Simulation summary

DD-PBE0 on HSE06 geometries gives the point defect Tc_Si in alpha-quartz silicon(IV) oxide (charge +1, spin 1, about C2 symmetry, nucleus: O with 2 Si at 1.60 to 1.62 Å, 3.53 Å from the atom with the most spin, mean of 2 alike) an isotropic hyperfine interaction with the oxygen-17 nucleus of -0.41 MHz, a ¹⁷O anisotropic HFCC A_aniso (A∥ = A_iso + 2A_aniso) of -0.30 MHz, a CQ(¹⁷O) of -5.37 MHz and a Voronoi spin population of the atom of 0.001 electrons.
optB88-vdW//rev-vdW-DF2 gives the reaction Ru(PhEt)(chd)* + O* → Ru(cyclo[C(CH2CH2)CHCHCHCHCH])(chd)* + OH* on Ru(10-15) precovered with 5.9 O per nm² (1.69 nm² cell, PhEt: ethylbenzene, chd: 1,3-cyclohexadiene) (remark: the same calculation in rev-vdW-DF2 missed its lab check on clean surfaces' barriers; a bond is so stretched that an adsorbate may be little more than its pieces; the layer rearranges into a higher form than its reference, and a lower one may exist; the barrier may be far too high, as the path may not begin at the reactant's lowest pose; the search may have missed a lower arrangement of the layer) an ETS − EIS, with the reactants adsorbed separately as the initial state of 2.44 eV.